Simulation summary

Crystal; Space group; Method; Result
KMnTiS3; P-1; r²SCAN; conduction-band effective mass 1.30 m₀
SrCa2WO6; R-3; r²SCAN; formation energy from the elements -2.96 eV/atom